Calculated properties

monoclinic C$_{3}$NbTa$_{5}$ (space group Cm) by PET-MAD-S 1.6 (machine-learned potential) → ΔE$_{f}$ -0.71 eV atom⁻¹
monoclinic HZO (space group Pc), -1% uniaxial deformation along [010] by LDA → computed minimum direct energy gap 4.073 eV